r2SCAN predicts that an O atom (bonded to 4 In; 3.72 Å from the defect) at an O vacancy holding two H (charge 0; as two H on metals; the missing O was bonded to 3 In and 1 Zn; nearest metals In at 2.1 Å, In at 2.3 Å, Zn at 2.3 Å, In at 2.4 Å and Zn at 2.9 Å) in amorphous InGaZnO4 (remark: not checked against measurements; a learned potential made the glass; includes a lasting rearrangement of the glass; with the core hole its sign may differ) has an O 1s BE shift (initial state only) vs. mean O BE of the defect-free film of -0.13 eV and an initial-state O 1s core-level binding energy shift relative to the same atom in the defect-free structure of -0.42 eV.